Computed values

According to transition-state theory on HSE06-D3(BJ)//r2SCAN+rVV10 (no better than guessing on published processes), the initial uptake of (2,4-dimethylpentadienyl)(ethylcyclopentadienyl)ruthenium with no inhibitor on Si(100)-(2×1), with one H on each dimer atom versus amorphous SiO2 with 4.1 OH per nm² (precursor at 10 Pa) (remark: r2SCAN+rVV10 missed its lab check on sticking probabilities; first steps on ideal surfaces, not a film's selectivity; one patch of a glass that a learned potential made; the limits are for a further step that takes 1 s or no time; the slab has a lower form; this approach missed its lab check on selectivity; uptake on SiO2 is rough) has a lower limit of log10 of the uptake rate on H-terminated Si over that on SiO2 (150 °C) of -16.0 and a upper limit of log10 of the uptake rate on H-terminated Si over that on SiO2 (150 °C) of -8.0.